DFT results

trigonal K₃Ta₂PbO₉ [P3̄m1, no. 164], Pb_Ta⁰, 30-atom cell / DFT (PBEsol) / near-Fermi-level density of states (DOS, window half-width ≈ 0.4 eV): 0.592 states/eV per atom
orthorhombic TaNb₂MoS₈ [Pmm2, no. 25] / GFN1-xTB (tight binding) / near-Fermi-level density of states (DOS, window half-width ≈ 0.4 eV): 0.684 states/eV per atom
monoclinic MoVS₃Se [Cm, no. 8], 2D sheet, 1 layer / vdW-DF3-opt1 (remark: doubtful: it includes the strain energy of another functional's geometry) / formation energy per atom: -0.89 eV/atom
γ-magnesium orthogermanate / MACE-MPA-0 (machine-learned potential) / v_L (polycrystal): 8.187 km/s / transverse sound velocity v_t of the polycrystalline aggregate: 4.745 km/s / Debye temperature derived from elastic moduli: 716.0 K; vs measured: longitudinal speed of sound = 8.54 km/s (spinel, polycrystal), transverse speed of sound = 4.9 km/s (spinel, polycrystal)
cubic TiCu₃S₄ [P4̄3m, no. 215], Cuᵢ⁰, 32-atom cell, from the pure elements / hybrid DFT (HSE06) (remark: doubtful: it includes the strain energy of another functional's geometry) / E_f: -1.12 eV
tetragonal Pd₁₂Ag₃Ge [P4/mmm, no. 123] / DFT (r2SCAN) / near-Fermi-level density of states (DOS, window half-width ≈ 0.4 eV): 0.848 states/eV per atom
NaLiCaBr4 [Cm] / DFT (PBEsol) / formation energy per atom: -1.87 eV/atom
tetragonal Pd₁₄SnSb [P4/mmm, no. 123] / DFT (r2SCAN) / lattice parameter a: 5.727 Å / c-axis lattice parameter: 7.588 Å
c-boron nitride, Cd_B, 1 in 27 / DFT (r2SCAN) / substitutional energy: 12.73 eV
Hf2Mn3Ge4 [Fmmm] / MACE-MPA-0 (machine-learned potential) / formation energy per atom: -0.38 eV/atom
triclinic bismuth orthoniobate, Mo_Nb (site 2 of 2), 1 in 4 / DFT (r2SCAN) / lattice parameter a: 5.608 Å / b lattice parameter: 7.712 Å / c-axis lattice parameter: 7.737 Å / doped-site bond distance d_avg, averaged over the 6 nearest neighbours: 1.962 Å / lattice volume change on a per-atom basis: -1.617 %
monoclinic IrAgBi₂O₈ [P2/m, no. 10], Se_Bi, 1 in 4 / OFR2 / near-Fermi-level density of states (DOS, window half-width ≈ 0.4 eV): 0.496 states/eV per atom
tetragonal LiLuS₂ [I4₁/amd, no. 141] / DFT (r2SCAN) / V/N: 19.5 Å^3/atom
orthorhombic Sc₂IrInO₈ [Cmmm, no. 65] / hybrid DFT (HSE06) / near-Fermi-level density of states (DOS, window half-width ≈ 0.4 eV): 0.081 states/eV per atom
YNi2Al3 [P6/mmm] / r2SCAN+SOC / near-Fermi-level density of states (DOS, window half-width ≈ 0.4 eV): 0.432 states/eV per atom
orthorhombic scandium digermanide [Cmcm, no. 63], (001) surface plane, 5.7 Å film / DFT (PBEsol) / E_vac − E_F: 4.08 eV